| formula | symmetry | case | theory | remark | result |
|---|---|---|---|---|---|
| amorphous-phase InGaZnO4 | - | In atom (bonded to 5 O; to 6 O without the defect; 2.42 Å from the defect) at an O vacancy (charge 0; the missing O was bonded to 3 In and 1 Zn; nearest metals In at 1.5 Å, In at 2.0 Å, In at 2.4 Å, Zn at 2.5 Å and Zn at 3.1 Å) | r²SCAN | not checked against measurements; a learned potential made the glass; with the core hole its sign may differ | initial-state indium 1s core-electron binding energy minus its mean value in the film without defects 0.34 eV; initial-state In 1s core-level binding energy shift relative to the same atom in the defect-free structure 0.43 eV |
| alpha-quartz SiO2 | P3221, trigonal | K interstitial defect, N↑ − N↓ equivalent to 1 μB at q = 0 and 0 μB at q = -1, higher-lying local minimum at q = 0 | DD-r²SCAN | one charge is never the lowest (negative U); such values missed their lab check | reorganization energy in charge state 0, from the optimized geometry of charge state -1 2.76 eV; S_HR in charge state 0, from the geometry of charge state -1 110; effective vibrational energy ħΩ of the charge 0 state along the 0/-1 configuration coordinate 24 meV; reorganization energy in charge state -1, from the optimized geometry of charge state 0 2.03 eV; S_HR in charge state -1, from the geometry of charge state 0 64; effective vibrational energy ħΩ of the charge -1 state along the 0/-1 configuration coordinate 28 meV |